DFT results

Mg2Cd2SSeTe2 in Pmm2; PBEsol (remark: doubtful); hole mass (harmonic mean over directions) 0.299 m_e